Simulation summary

Formula  System  Method  Remark  Result
amorphous SiO2 with 4.1 OH per nm²  etch step (*O)2SiF(OH) + HF(g) + H2O(g) → (*O)2SiF2 + H2O(g) + H2O(g) (HF replacing OH, with H2O as the proton's relay), at a site where one Si atom starts bonded to F at 1.59, O at 1.59, O at 1.61, O at 1.63 Å, 1.45 nm² cell  rev-vdW-DF2//r2SCAN+rVV10  not checked against measurements; one patch of a glass that a learned potential made; one site of one small amorphous model; the reference surface relaxed to a lower form; the surface is metastable, as it has a lower form  pre-reaction coadsorption energy of both molecules, negative when bound -1.24 eV; overall reaction energy, separated reactants to separated products -0.20 eV
(2×1)-reconstructed Si(100) carrying one H on every dimer atom  etch step (*Si)2Si(OH)2 + H2O(g) + H2O(g) → (*Si)Si(OH)3 + *SiH + H2O(g) (H2O breaking the Si-Si back bond, with a second H2O as the proton's relay; once the site has reacted with 1 H2O), 1.18 nm² cell  HSE06-D3(BJ)//r2SCAN+rVV10 with a ωB97M-V cluster correction  not checked against measurements  pre-reaction coadsorption energy of both molecules, negative when bound -0.97 eV; overall reaction energy, separated reactants to separated products -0.96 eV; reaction energy before product desorption, relative to the separated reactants -1.21 eV; product desorption energy 0.25 eV